According to harmonic transition-state theory on optB88-vdW//rev-vdW-DF2, Mo(CH<sub>2</sub>CHCHCH<sub>2</sub>)<sub>3</sub>* → Mo(CH<sub>2</sub>CHCHCH<sub>2</sub>)<sub>2</sub>(CH<sub>2</sub>CHCCH<sub>2</sub>)* + H* on Mo(110) (remark: the same calculation in rev-vdW-DF2 missed its lab check on barriers; the barrier may be far too high, as the path may not begin at the reactant's lowest pose) has a log10(k<sub>f</sub>/s⁻¹) at 200 °C of 5.8, a log10(k<sub>f</sub>/s⁻¹) at 300 °C of 7.3 and a log10(k<sub>f</sub>/s⁻¹) at 400 °C of 8.3.
According to harmonic transition-state theory on optB88-vdW//rev-vdW-DF2, the step NH<sub>3</sub>* → NH<sub>2</sub>* + H* on hfac-precovered Ru(0001) (1.3 hfac/nm²) (1.59 nm² cell, hfac: hexafluoroacetylacetonate) (remark: the same calculation in rev-vdW-DF2 missed its lab check on clean surfaces' barriers) has a log10(k<sub>f</sub>/s⁻¹) at 200 °C of -0.7, a log10(k<sub>f</sub>/s⁻¹) at 300 °C of 1.8, a log10(k<sub>f</sub>/s⁻¹) at 400 °C of 3.6 and a 300 °C reverse rate constant per site at unit coverages, log10(k/s⁻¹) of 3.1.